Task: estimate the DFT (r2SCAN) result for MgTi$_{4}$SnC$_{2}$ in P-6m2, No. 187.
Answer: mean Bader basin volume (Mg) 11.5 Å³, mean Bader basin volume (Ti) 14.0 Å³, mean Bader basin volume (Sn) 25.6 Å³ and mean Bader basin volume (C) 14.0 Å³

Q: What does DFT (r2SCAN) give for AgNb3Se6 in P63/mcm?
A: The mean Bader basin volume (Ag) is 19.3 Å³, the mean Bader basin volume (Nb) is 14.2 Å³ and the mean Bader basin volume (Se) is 27.3 Å³.